{"compound": "ferroelectric Pca2_1 Hf0.5Zr0.5O2(001) film sandwiched between Ti-terminated TiN(111) electrodes under short-circuit conditions", "system": "8 cation planes thick, ordered alloy, rock-salt TiN strained to fit the film, single domain, polarization counted from cubic fluorite, with Si in place of all the outermost cations at its top interface, polarized away from the top interface, at the interface that the polarization points away from", "method": "r2SCAN+rVV10", "remark": "not checked against measurements; an interface reacted; the film became distorted at an interface; the film reconstructed here", "distance from the film's outermost cations to the electrode's first plane [Å]": 2.56, "buckling of the electrode's first plane [Å]": 0.22, "Bader charge of the nearer half of the electrode [e/nm²]": 7.88, "mean Bader charge of the film's outermost O [e]": -1.50, "greatest height of the film's O beyond its outermost cations [Å]": 1.52}